InGaZnO₄ in the amorphous phase, O atom (neighbours Ga at 1.89 Å (which has 5 O), Zn at 1.91 Å (4 O), In at 2.02 Å (5 O)), sample 7, generated by quenching, no defect introduced, smeared by 1 eV, energy axis anchored to the peak position measured for ZnO by r2SCAN with a full core hole (remark: such values missed their lab check; a learned potential made the glass) -> leading-edge position of the O K-edge XAS at σ_abs = 0.25 Mb 531.53 eV, absorption-weighted mean photon energy ⟨E⟩ at the O K edge from 528 to 548 eV 538.92 eV, location of the 1st of 3 maxima in the O K-edge absorption cross-section 534.2 eV, O K-edge photoabsorption peak location (no. 2 of 3) 537.3 eV, oxygen K-edge NEXAFS peak position (3rd peak out of 3) 539.5 eV
amorphous In-Zn oxide (In:Zn = 1:3), O atom (neighbours Zn at 2.02 Å (which has 4 O), Zn at 2.04 Å (4 O), In at 2.13 Å (5 O), In at 2.57 Å (6 O), In at 2.62 Å (5 O); 1.77 Å from the defect) at an O vacancy (charge +2; the missing O was bonded to 3 In and 1 Zn; nearest metals In at 2.0 Å, In at 2.2 Å, In at 2.6 Å, Zn at 2.8 Å and Zn at 2.9 Å) by r²SCAN (remark: not checked against measurements; a learned potential made the glass; includes a lasting rearrangement of the glass; without the cell's charged background, about 0.2 eV higher per unit of positive charge; with the core hole its sign may differ) -> initial-state contribution to the O 1s binding energy shift from the average over O atoms in the defect-free film 0.13 eV, initial-state O 1s core-level binding energy shift relative to the same atom in the defect-free structure 0.48 eV
rutile GeO₂, interstitial C atom by r2SCAN with HSE06 band edges (remark: a lower state may be missing; an unsure finite-size correction; the host's gap may be too narrow) -> (4+/2+) thermodynamic transition level above the valence band edge 1.79 eV, (4+/2+) thermodynamic transition level below the conduction band edge 1.96 eV
hydroxylated monoclinic HfO₂ (-111) facet with 2.3 terminal OH and 2.3 μ-OH groups per nm², C atom (bonded to H and 2 C; one of 5 alike) of intact adsorbed aniline, surface coverage 0.76 nm⁻² by PBEsol ΔSCF on r2SCAN+rVV10 geometries (remark: its lab check passed, but had no case like this) -> C 1s XPS binding energy referred to the vacuum level of the surface before adsorption and calibrated to a single measured peak 289.87 eV
ZnSe [F-43m], intrinsic stacking fault on (111) by r²SCAN -> expansion normal to the fault plane 0.024 Å, −eΔφ across the fault, going toward the cation face (φ = electrostatic potential) 0.013 eV
inward nitrogen diffusion at TiSi₂(111) (C54 phase, Si-terminated), axes a < b < c, 1.5 N atoms/nm², from its most stable site on the surface to that up to 2.15 Å deep by BEEF-vdW on rescaled rev-vdW-DF2 geometries (remark: not checked against measurements; the clean surface is partly reconstructed) -> overall activation energy (no ZPE) 1.20 eV
formation of HF* and Zn* from ZnF* and H* on W(110) by optB88-vdW//rev-vdW-DF2 (remark: this method puts whole depositions too far uphill) -> ΔE_rxn (species adsorbed separately) 1.39 eV
amorphous In-Ga-Zn oxide (In:Ga:Zn = 5:1:6), In atom (bonded to 5 O and 1 H; to 5 O without the defect; 1.96 Å from the defect) at interstitial H (charge -1; as H on metal; nearest metals Zn at 1.7 Å, In at 2.0 Å, In at 2.8 Å, In at 3.0 Å and Zn at 3.1 Å) by LAK on r2SCAN geometries (remark: such values missed their lab check, which had only other elements; a learned potential made the glass; usually not the lowest form at this charge) -> ¹¹⁵In NMR quadrupolar coupling parameter C_Q 191 MHz